- TaW3S5Se3 (P3m1), Mo substituting for W (site 1 of 3), 1 in 9: MACE-MPA-0 (machine-learned potential) (remark: doubtful: it includes the strain energy of another functional's geometry) substitution energy E_sub -0.20 eV
- wurtzite InN, arsenic-on-indium substitution, substituted fraction x = 1/24: r2SCAN meta-GGA substitution energy E_sub 2.04 eV
- orthorhombic NiPdPtSc (Pmmm), iron-on-palladium substitution, substituted fraction x = 1/8: DFT (PBEsol) substitution energy E_sub 0.96 eV
- monoclinic In₃Zn₈La₃ (C2/m), lead-on-indium substitution (8-fold site), substituted fraction x = 1/6: r2SCAN+SOC (remark: doubtful: it includes the strain energy of another functional's geometry) substitution energy E_sub 0.22 eV